Computed values

amorphous SiO<sub>2</sub> with 4.1×10¹⁴ OH/cm², bis(ethylcyclopentadienyl)ruthenium adsorbed on a full inhibitor layer of phenol (bound by phenol + OH* → C6H5O* + H2O; 4.1 per nm²), 1.45 nm² cell; transition-state theory on rev-vdW-DF2//r²SCAN+rVV10 (remark: not checked against measurements; one patch of a glass that a learned potential made; the slab has a lower form; with estimated vibrations); Arrhenius E<sub>a</sub> for molecular desorption at 250 °C 0.69 eV; lg(k<sub>des</sub>/s⁻¹), molecular desorption, T = 150 °C 10.0; lg(k<sub>des</sub>/s⁻¹), molecular desorption, T = 250 °C 11.6; lg(k<sub>des</sub>/s⁻¹), molecular desorption, T = 350 °C 12.6
unpassivated a-HfO<sub>2</sub> slab without adsorbates, tricarbonyl(2,3-dimethylbutadiene)ruthenium adsorbed, 1.19 nm² cell; transition-state theory on HSE06-D3(BJ)//r²SCAN+rVV10 (remark: not checked against measurements; one patch of a glass that a learned potential made); Arrhenius E<sub>a</sub> for molecular desorption at 250 °C 1.25 eV; lg(k<sub>des</sub>/s⁻¹), molecular desorption, T = 150 °C 3.8; lg(k<sub>des</sub>/s⁻¹), molecular desorption, T = 250 °C 6.7; lg(k<sub>des</sub>/s⁻¹), molecular desorption, T = 350 °C 8.6; lg(k<sub>des</sub>/s⁻¹), molecular desorption, T = 450 °C 10.0
clean TiN(100), Mo(CO)6 adsorbed on a full inhibitor layer of acetic acid (bound by AcOH → C2H3O2* + ½ H2; 5.6 per nm²), less one molecule per cell,, 1.78 nm² cell; transition-state theory on r²SCAN+rVV10 (remark: not checked against measurements; with estimated vibrations); Arrhenius E<sub>a</sub> for molecular desorption at 250 °C 0.98 eV; log10 of the prefactor of molecular desorption in s⁻¹ at 250 °C 19.7; lg(k<sub>des</sub>/s⁻¹), molecular desorption, T = 150 °C 8.0; lg(k<sub>des</sub>/s⁻¹), molecular desorption, T = 250 °C 10.3; lg(k<sub>des</sub>/s⁻¹), molecular desorption, T = 350 °C 11.8
bare Ru(0001), bis(cyclopentadienyl)cobalt adsorbed on a full inhibitor layer of bis(dimethylamino)dimethylsilane (bound by SiMe2(NMe2)2 → SiC6H17N2* + ½ H2; 1.9 per nm²), less one molecule per cell,, 1.57 nm² cell; transition-state theory on rev-vdW-DF2//r²SCAN+rVV10 (remark: not checked against measurements; with estimated vibrations); Arrhenius E<sub>a</sub> for molecular desorption at 250 °C 1.14 eV; lg(k<sub>des</sub>/s⁻¹), molecular desorption, T = 150 °C 4.3; lg(k<sub>des</sub>/s⁻¹), molecular desorption, T = 250 °C 6.9; lg(k<sub>des</sub>/s⁻¹), molecular desorption, T = 350 °C 8.6
amorphous Al<sub>2</sub>O<sub>3</sub> with 7.2×10¹⁴ OH/cm², GaCl3 adsorbed on a full inhibitor layer of aniline (bound by aniline + OH* → C6H6N* + H2O; 4.5 per nm²), less one molecule per cell,, 1.11 nm² cell; transition-state theory on r²SCAN+rVV10 (remark: not checked against measurements; it binds more strongly between the inhibitors; one patch of a glass that a learned potential made; rates may be too high at low temperature; the slab has a lower form; with estimated vibrations); Arrhenius E<sub>a</sub> for molecular desorption at 250 °C 1.28 eV; log10 of the prefactor of molecular desorption in s⁻¹ at 250 °C 18.5; lg(k<sub>des</sub>/s⁻¹), molecular desorption, T = 150 °C 3.3; lg(k<sub>des</sub>/s⁻¹), molecular desorption, T = 250 °C 6.2; lg(k<sub>des</sub>/s⁻¹), molecular desorption, T = 350 °C 8.2
amorphous MoO<sub>3</sub> slab with a surface OH density of 4.1 per nm², modeling the native oxide on molybdenum, MoO2Cl2 adsorbed on a full inhibitor layer of bis(dimethylamino)dimethylsilane (bound by SiMe2(NMe2)2 + H* → SiC4H12N* + C2H7N; 2.0 per nm²), 1.46 nm² cell; transition-state theory on r²SCAN+rVV10 (remark: not checked against measurements; one patch of a glass that a learned potential made; with estimated vibrations); Arrhenius E<sub>a</sub> for molecular desorption at 400 °C 0.74 eV; log10 of the prefactor of molecular desorption in s⁻¹ at 400 °C 18.1; lg(k<sub>des</sub>/s⁻¹), molecular desorption, T = 250 °C 11.0; lg(k<sub>des</sub>/s⁻¹), molecular desorption, T = 400 °C 12.6
Si(110) slab with one H adsorbed on each Si atom of the top layer, tetrakis(ethylmethylamido)hafnium adsorbed, 1.25 nm² cell; transition-state theory on HSE06-D3(BJ)//r²SCAN+rVV10 (remark: not checked against measurements; crowded by its periodic images); Arrhenius E<sub>a</sub> for molecular desorption at 250 °C 0.79 eV; lg(k<sub>des</sub>/s⁻¹), molecular desorption, T = 150 °C 9.4; lg(k<sub>des</sub>/s⁻¹), molecular desorption, T = 250 °C 11.3; lg(k<sub>des</sub>/s⁻¹), molecular desorption, T = 350 °C 12.5
amorphous Si3N4 with 4.3 NH2 and 4.3 NH per nm², bis(acetylacetonato)dicarbonylruthenium adsorbed, 2.33 nm² cell; transition-state theory on optB88-vdW//r²SCAN+rVV10 (remark: not checked against measurements; one patch of a glass that a learned potential made; the slab has a lower form); Arrhenius E<sub>a</sub> for molecular desorption at 250 °C 1.10 eV; lg(k<sub>des</sub>/s⁻¹), molecular desorption, T = 150 °C 6.4; lg(k<sub>des</sub>/s⁻¹), molecular desorption, T = 250 °C 8.9; lg(k<sub>des</sub>/s⁻¹), molecular desorption, T = 350 °C 10.6; lg(k<sub>des</sub>/s⁻¹), molecular desorption, T = 450 °C 11.8